First-principles data

optB88-vdW//rev-vdW-DF2 predicts that CH3CHCHCH2 adsorbed on the Rh (100) facet (remark: the same calculation in rev-vdW-DF2 missed its lab check) has a ΔE_form (ref. CH4(g) and H2(g)) of 1.95 eV.
optB88-vdW//rev-vdW-DF2 gives H atom adsorbed on Ir(211) at a Si precoverage of 3.7 nm⁻² (1.09 nm² surface supercell) (remark: the same calculation in rev-vdW-DF2 missed its lab check on clean surfaces) a formation energy E_f with respect to gaseous H2 of -0.65 eV and a coverage-induced change in adsorption energy from the clean surface (positive if weaker) of 0.07 eV.
optB88-vdW//rev-vdW-DF2 predicts that atomic N adsorbed on Ru(0001) precovered with 1.3 dmbd per nm² (1.59 nm² cell, dmbd: 2,3-dimethylbutadiene) (remark: the same calculation in rev-vdW-DF2 missed its lab check on clean surfaces) has a ΔE_form (ref. NH3(g) and H2(g)) of -0.43 eV.